DFT results

Formula & Symmetry & System & Functional & Remark & Result \\
\hline
Sc$_{2}$ZrO & P6$_{3}$/mmc & (10-10)-oriented surface, d$_{slab}$ = 10.9 Å & PBEsol & - & density of states within about 0.2 eV of the Fermi energy 0.975 states/eV per atom \\
MgLa2SiO6 & I4/m & (100) surface, 5.4 Å film & r2SCAN & - & calculated smallest direct gap 4.378 eV \\
ZnInAsTe & R3m & (11-20)-oriented surface, d$_{slab}$ = 6.4 Å & HSE06 & - & surface energy σ 0.44 J m⁻² \\
PtAu$_{5}$Sn$_{6}$Sb$_{6}$ & R3 & near configuration & HISS & doubtful: it includes the strain energy of another functional's geometry & E$_{int}$ of the pair (< 0 for attraction) 0.093 eV \\